Q: What does PBE+U give for La3Ni5SiO14 [P3]?
A: The total magnetic moment per atom is 0.30 Bohr magnetons per atom.

Task: estimate the HSE06@PBE result for MgCdSn2O6 [R3] (-0.5% biaxial strain in the (0001) plane).
Answer: computed minimum vertical band gap 3.478 eV

Task: estimate the DFT-LDA result for Ga3PAs2 [P3m1].
Answer: computed VBM–CBM gap 0.75 eV

Q: What does GGA-PBEsol give for Pd2Au [Cmcm] (at 2 GPa)?
A: The DOS near EF (about ±0.2 eV) is 1.239 states/eV per atom.